First-principles data

At the LAK on r2SCAN geometries level, an O atom (bonded to 2 In and 1 Ga; 2.74 Å from the defect) at two interstitial H from a split H2 (charge 0; as one H on metal and a hydroxyl; the metals nearest to either H are In at 1.9 Å, In at 2.0 Å, In at 2.5 Å, In at 2.6 Å and In at 2.7 Å) in amorphous In-Ga-Zn oxide (In:Ga:Zn = 10:1:1) (remark: such values missed their lab check; a learned potential made the glass) shows a ¹⁷O quadrupole coupling constant (C_Q) of 4.44 MHz.
At the PBEsol ΔSCF on r2SCAN+rVV10 geometries level, an F atom (bonded to Mo; accepting an H bond from O) of intact adsorbed MoF6 on hydroxylated (-111) facet of m-HfO2 bearing 2.3 terminal and 2.3 bridging OH groups plus 2.3 adsorbed H2O per nm² (coverage = 0.76/nm2) (remark: its lab check passed, but had no case like this; a bond of the surface opens; less sure, as electrons probably drifted into a level that the hole pulls down) shows a F 1s binding energy (referenced to the vacuum level of the adsorbate-free surface, calibrated to one measured line) of 690.10 eV.
According to rev-vdW-DF2, atomic iodine adsorbed on rhodium (111) with iodine preadsorbed at 5.0 atoms/nm² (slab area 1.01 × 10⁻¹⁴ cm² per cell) (remark: this method missed its lab check on clean surfaces) has an adsorption energy ΔE_ads (exothermic negative) of -2.32 eV and a change in adsorbate binding energy from the clean surface (positive = weakened, negative = strengthened) of 1.08 eV.
At the DD-PBE0 on HSE06 geometries level, Sn on Si's site next to interstitial Ni in diamond cubic Si in Fd-3m (charge +1, spin 1/2, about Cs symmetry, nucleus: Ni with 5 Si at 2.26 to 2.38 Å and 1 Sn at 2.52 Å, part of the defect and with the most spin) (remark: transition-metal guests' couplings missed their lab check; sensitive to the k-mesh; the orbital term is left out, and may be large) shows a ⁶¹Ni anisotropic hyperfine interaction constant b (A_∥ = a + 2b) of 16.6 MHz.
At the r2SCAN-D4/SMD//B3LYP-D4 level, NH3-induced splitting of Ga(OH)2(H2O)-OGa(OH)2(H2O) (Ga2O3 model cluster) at its Ga–O bond under aqueous conditions (plus 3 explicit H2O, etchant conc. 1 M, route beginning with attachment of the incoming group to the metal) (remark: this method missed its lab check; includes the metal's uptake of water; the metal may hold too few waters; forms with a further bridge, which can be much lower, were left out) shows a relative free energy of the pre-cleavage intermediate carrying a new non-aqua ligand on the metal (25 °C, sum of isolated reactants set to zero) of -28.9 kJ mol⁻¹ and a Gibbs free energy of TS2 (Ga–O bond cleavage) relative to the separated reactants at 25 °C of -7.3 kJ mol⁻¹.
According to DD-r2SCAN, Y on Zr's site next to a vacancy of O in HfZrO4 in Pc (on the O site with 1 Hf + 2 Zr neighbours at a mean 2.11 Å, net spin 1 μB at charge -2 and 0 μB at charge -3) (remark: one charge is never the lowest (negative U); the pair isn't bound at some charges) has a transition level ε(3−/2−) measured from the VBM of 5.70 eV and a transition level ε(3−/2−) measured down from the CBM of 0.63 eV.
At the RPBE level, ordered Ca-for-Mo substitution (1 per 16 Mo sites) in Mo in Im-3m (neutral Mo15Ca supercell, space group Pm-3m, uniaxial tension along [100], transverse stresses relaxed) shows a true stress σ at a tensile strain of 1% of 3.01 GPa, a true stress σ at a tensile strain of 2.5% of 7.18 GPa, a true stress σ at a tensile strain of 5% of 13.1 GPa, a true stress σ at a tensile strain of 7.5% of 17.8 GPa, a true stress σ at a tensile strain of 10% of 21.1 GPa and a true stress σ at a tensile strain of 12.5% of 22.0 GPa.
According to r²SCAN, the oxygen-vacancy pair (O_{C}–V_{C}) in C in Fd-3m (net spin moment: 2 μB for charge 0, 3 μB for charge -1) (remark: a lower electronic state was found; the spin is unsure; such values missed their lab check) has a reorganization energy in charge state 0, from the optimized geometry of charge state -1 of 0.41 eV, a Huang–Rhys factor S for relaxation in charge state 0 from the geometry of charge state -1 of 5.4, an effective harmonic phonon energy of the q = 0 potential energy curve in the 0/-1 configuration coordinate diagram of 76 meV, a reorganization energy in charge state -1, from the optimized geometry of charge state 0 of 1.22 eV, a Huang–Rhys factor S for relaxation in charge state -1 from the geometry of charge state 0 of 16 and an effective harmonic phonon energy of the q = -1 potential energy curve in the 0/-1 configuration coordinate diagram of 78 meV.
According to r2SCAN ΔSCF, the tin-lithium pair (Sn_{Ge}–Li_{i}) in Ge (at the measured lattice, charge +1, atom: Sn with 4 Ge at 2.57 to 2.63 Å and 1 Li at 2.89 Å, part of the defect) (remark: such values missed their lab check, which had only other elements; one k-point can split like atoms by about 0.3 eV) has a Sn 3d binding energy minus that of tin substituting for germanium in charge state 0 of 0.29 eV, an initial-state contribution to the Sn 3d core-level shift relative to substitutional Sn on the Ge site in charge state 0 of 0.31 eV and a final-state component of the Sn 3d CLS (vs. Sn_Ge with q = 0) of -0.02 eV.
According to LAK on r2SCAN geometries, an O atom (bonded to 4 Zn; 3.03 Å from the defect) at interstitial H (charge -1; as a hydroxyl; nearest metals Zn at 2.2 Å, Zn at 2.4 Å, Zn at 2.4 Å, Zn at 2.5 Å and Zn at 2.6 Å) in amorphous Ga-Zn oxide (Ga:Zn = 1:2) (remark: such values missed their lab check; a learned potential made the glass; metals trap two of the electrons, and in HSE06 such forms are almost never as stable as charge +1; includes a lasting rearrangement of the glass; the sign means little, as η is near 1) has a ¹⁷O quadrupole coupling constant (C_Q) of 1.88 MHz.
According to r²SCAN, an O atom (bonded to 2 Ga and 1 Zn at 1.82 to 2.06 Å) (the lower in coupling of 2 such) in gallium zinc oxide (amorphous, 5 Ga per 1 Zn) (pristine, quenched model 4) (remark: such values missed their lab check; a learned potential made the glass) has a ¹⁷O quadrupole coupling constant (C_Q) of -3.39 MHz and an EFG asymmetry parameter η of 0.43.
According to HSE06 on r2SCAN+rVV10 geometries, a (111) superlattice of perovskite CaTiO3 and CaZrO3 (3 and 1 cation planes in turn, stress-free) (remark: not checked against measurements) has a formation energy relative to 0.75 perovskite CaTiO3 + 0.25 perovskite CaZrO3 of 55.9 meV per formula unit.